First-principles data

compound	space group	system	functional	remark	result
orthorhombic CoFeNi2PdPt3	No. 25	1/1 superlattice	PBEsol	-	mean density of states in a window of roughly ±0.4 eV centred on EF 1.166 states/eV per atom; spin polarisation near the Fermi level -54.99 %; highest spin magnetic moment among all atomic sites 3.142 Bohr magnetons
orthorhombic iridium cobalt silicide (IrCoSi2)	No. 26	-	r2SCAN	-	mean density of states in a window of roughly ±0.4 eV centred on EF 0.357 states/eV per atom
infinite-layer CoO2Sr	-	-	PBE	-	mean density of states in a window of roughly ±0.4 eV centred on EF 0.645 states/eV per atom; spin polarisation near the Fermi level -73.14 %; highest spin magnetic moment among all atomic sites 1.824 Bohr magnetons
orthorhombic C2N2Nb3Ta	No. 25	1/1 superlattice	LAK	-	mean density of states in a window of roughly ±0.4 eV centred on EF 0.401 states/eV per atom
trigonal S2SeTeZr2	No. 156	-	LDA	doubtful	mean density of states in a window of roughly ±0.4 eV centred on EF 0.205 states/eV per atom
orthorhombic As2Nb2P2TaV	No. 25	1/1 superlattice	r2SCAN	-	mean density of states in a window of roughly ±0.4 eV centred on EF 0.279 states/eV per atom
monoclinic zirconium tantalum titanium silicide (Zr2TaTiSi4)	No. 6	2/2 superlattice	PBEsol	-	mean density of states in a window of roughly ±0.4 eV centred on EF 0.403 states/eV per atom
L10 NiPd	-	1/1 superlattice	PBE	-	mean density of states in a window of roughly ±0.4 eV centred on EF 1.473 states/eV per atom; spin polarisation near the Fermi level -57.99 %; highest spin magnetic moment among all atomic sites 0.795 Bohr magnetons
rhombohedral CNNb2	No. 166	-	PBEsol	-	mean density of states in a window of roughly ±0.4 eV centred on EF 0.438 states/eV per atom
orthorhombic titanium sulfide (TiS)	No. 63	-	LDA	doubtful: the average over energy may be far from the value at the Fermi level itself, and can even change the other way	mean density of states in a window of roughly ±0.4 eV centred on EF 0.561 states/eV per atom
monoclinic intermetallic RuRhCoNi	No. 6	1/1 superlattice	PBEsol	-	mean density of states in a window of roughly ±0.4 eV centred on EF 1.280 states/eV per atom; spin polarisation near the Fermi level -22.83 %; highest spin magnetic moment among all atomic sites 1.750 Bohr magnetons
orthorhombic intermetallic YNiIr	No. 74	1/1 superlattice	PBE	-	mean density of states in a window of roughly ±0.4 eV centred on EF 0.822 states/eV per atom
cubic intermetallic ZrAlFe4	No. 216	1/1 superlattice	PBE	-	mean density of states in a window of roughly ±0.4 eV centred on EF 0.743 states/eV per atom; spin polarisation near the Fermi level -0.70 %; highest spin magnetic moment among all atomic sites 1.674 Bohr magnetons
tetragonal intermetallic Ni4Co	No. 87	-	PBEsol	-	mean density of states in a window of roughly ±0.4 eV centred on EF 1.334 states/eV per atom; spin polarisation near the Fermi level -65.13 %; highest spin magnetic moment among all atomic sites 1.705 Bohr magnetons
Ba3SrSb2	Immm	-	PBE	-	mean density of states in a window of roughly ±0.4 eV centred on EF 0.530 states/eV per atom
tetragonal intermetallic MnCuCdAl	No. 99	-	PBEsol	-	mean density of states in a window of roughly ±0.4 eV centred on EF 0.444 states/eV per atom; spin polarisation near the Fermi level -15.02 %; highest spin magnetic moment among all atomic sites 2.662 Bohr magnetons
orthorhombic ordered TiSi0.5Ge0.5	No. 47	-	PBEsol+SOC	-	mean density of states in a window of roughly ±0.4 eV centred on EF 0.667 states/eV per atom
CoNiSi2Ge2	P4/mmm	2 + 2 superlattice	PBE	-	mean density of states in a window of roughly ±0.4 eV centred on EF 0.309 states/eV per atom
triclinic cobalt copper arsenide (CoCuAs4)	No. 2	-	PBEsol	-	mean density of states in a window of roughly ±0.4 eV centred on EF 0.343 states/eV per atom
hexagonal zirconium oxide (Zr3O)	No. 182	-	RPBE	-	mean density of states in a window of roughly ±0.4 eV centred on EF 0.680 states/eV per atom
monoclinic intermetallic Co4NiCu3	No. 3	-	PBE	-	mean density of states in a window of roughly ±0.4 eV centred on EF 1.059 states/eV per atom; spin polarisation near the Fermi level -67.93 %; highest spin magnetic moment among all atomic sites 1.705 Bohr magnetons
fcc Ir	Fm-3m	-	PBE	doubtful	mean density of states in a window of roughly ±0.4 eV centred on EF 1.002 states/eV per atom
hexagonal hafnium molybdenum nitride (HfMoN2)	No. 187	-	LDA	-	mean density of states in a window of roughly ±0.4 eV centred on EF 0.569 states/eV per atom
TiRu2Al	P4/mmm	-	PBE	doubtful: the average over energy may be far from the value at the Fermi level itself, and can even change the other way	mean density of states in a window of roughly ±0.4 eV centred on EF 0.557 states/eV per atom